Task: estimate the r2SCAN meta-GGA result for B2 ZrRu in Pm-3m (at a pressure of 4 GPa).
Answer: electron-phonon coupling constant λ 0.160 and electron mean free path λ (300 K) 35.55 nm